Computed values

Mg5 S1 Te4 (I4̄m2)
functional: r2SCAN and r2SCAN+rVV10
n (E ⊥ c): 2.194
index of refraction for c-polarized light: 2.208

Ca2Ga2GeO7 (P21)
functional: r2SCAN
refractive index for light polarized at θ = 83° from z and φ = 180° from x: 1.768
refractive index for light polarized along the b axis: 1.778
refractive index for light polarized at θ = 7° from z and φ = 0° from x: 1.779

In2 Mg1 O6 Sn1 (R3)
functional: r2SCAN
n (E ⊥ c): 2.020
index of refraction for c-polarized light: 1.971

Zn3GaB6PO12 (R3m)
functional: r2SCAN
n (E ⊥ c): 1.862
index of refraction for c-polarized light: 1.880

Ge1 S4 Tl4 (Cc)
functional: r2SCAN and r2SCAN+rVV10
refractive index for light polarized at θ = 30° from z and φ = 180° from x: 2.702
refractive index for light polarized at θ = 60° from z and φ = 0° from x: 2.778
refractive index for light polarized along the b axis: 2.835

C₂₄H₂₀BRb (I4̄2m)
functional: r2SCAN and r2SCAN+rVV10
n (E ⊥ c): 1.656
index of refraction for c-polarized light: 1.640

In2AlAs3 (I-4m2)
functional: r2SCAN
n (E ⊥ c): 3.256
index of refraction for c-polarized light: 3.236

S4 Si1 Tl4 (Cc)
functional: r2SCAN and r2SCAN+rVV10
refractive index for light polarized at θ = 28° from z and φ = 180° from x: 2.620
refractive index for light polarized at θ = 62° from z and φ = 0° from x: 2.701
refractive index for light polarized along the b axis: 2.748

Cu2WTe4 (I-42m)
functional: r2SCAN
n (E ⊥ c): 3.331
index of refraction for c-polarized light: 3.077

Cu3 Se1 Ta1 Te3 (R3m)
functional: r2SCAN and r2SCAN+rVV10
n (E ⊥ c): 2.916
index of refraction for c-polarized light: 2.829

Ag1 Ga1 Mg1 Se3 (Cm)
functional: r2SCAN
refractive index for light polarized at θ = 42° from z and φ = 0° from x: 2.481
refractive index for light polarized at θ = 48° from z and φ = 180° from x: 2.510
refractive index for light polarized along the b axis: 2.542

Au2SnS3 (Cmc21)
functional: r2SCAN and r2SCAN+rVV10
n_a: 2.326
refractive index for light polarized along the b axis: 2.691
index of refraction for c-polarized light: 2.682

As1 Mg1 Sb1 Sr2 (Cmc2₁)
functional: r2SCAN and r2SCAN+rVV10
n_a: 2.843
refractive index for light polarized along the b axis: 2.792
index of refraction for c-polarized light: 2.842

Cd3 Hg1 Te4 (I4̄2m)
functional: r2SCAN and r2SCAN+rVV10
n (E ⊥ c): 2.952
index of refraction for c-polarized light: 2.947

Li8 N2 Te1 (I4₁md)
functional: r2SCAN
n (E ⊥ c): 2.343
index of refraction for c-polarized light: 2.338

β-SnB₄O₇
functional: r2SCAN
n_a: 1.947
refractive index for light polarized along the b axis: 1.938
index of refraction for c-polarized light: 1.921